Computed values

[r2SCAN+rVV10] NaTlO2 (10-11) (R-3m) on a Si (111) (Fd-3m) substrate, lattice match 2: work of separation = 3.23 J/m^2, minimum atom–atom distance between film and substrate = 1.62 Å, interface dipole = -1.50 eV